DFT results

Within harmonic transition-state theory on RPBE//rev-vdW-DF2, the elementary step SiH2OC(CH3)(CHC(CH3)(O))(ads) → acac(ads) + SiH2(ads) on the Ru(10-11) surface (acac: acetylacetonate) (remark: the barrier may be too low, as DFT didn't follow the whole path; a reactant or product has no intact minimum) is found to have a base-10 logarithm of the per-site reverse rate constant in s⁻¹ at 300 °C and unit coverages of 7.1.
Within harmonic transition-state theory on rev-vdW-DF2, Al(CH3)2Br(a) → Al(CH3)2(a) + Br(a) on the Mo(110) facet (remark: this method missed its lab check on barriers; an earlier saddle may be higher; a reactant or product has no intact minimum) is found to have a base-10 logarithm of the per-site reverse rate constant in s⁻¹ at 300 °C and unit coverages of 10.1.